Computed values

With LAK with a full core hole on r²SCAN geometries, we obtain for an O atom (neighbours Zn at 1.88 Å (which has 4 O), Zn at 1.92 Å (4 O), Zn at 1.98 Å (4 O), Zn at 2.14 Å (5 O); 3.51 Å from the defect) at an O vacancy (charge 0; the missing O was bonded to 1 In, 1 Ga and 2 Zn; nearest metals Zn at 1.7 Å, Zn at 1.7 Å, Ga at 1.7 Å, In at 2.4 Å and In at 3.4 Å) in amorphous InGaZnO4 (cooled at 270 K/ps) (1 eV broadening, energy scale calibrated to ZnO's measured peak) (remark: such values missed their lab check; a learned potential made the glass; includes a lasting rearrangement of the glass) an onset of the O K-edge absorption (where the cross-section reaches 0.25 Mb) of 531.87 eV, a centroid of the O K-edge absorption (over 528 to 548 eV) of 538.59 eV, a peak energy of the O K-edge absorption (1st of 3 peaks) of 534.2 eV, a peak energy of the O K-edge absorption (2nd of 3 peaks) of 537.6 eV and a peak energy of the O K-edge absorption (3rd of 3 peaks) of 540.8 eV.